## GeSe (space group Pmn2₁, no. 31), start: r²SCAN, carriers: electrons
G0W0 from r2SCAN results
electron effective mass m* from single-shot GW along the axis of smallest mass: 0.19 m_0
G₀W₀ conduction-band effective mass in the heavy-mass direction: 0.37 m_0
assured conduction-band density of states effective mass in the G0W0 approximation: 0.30 m_0
electron Fermi-surface complexity factor from one-shot GW: 1.5
assured electron complexity factor (G0W0): 1.3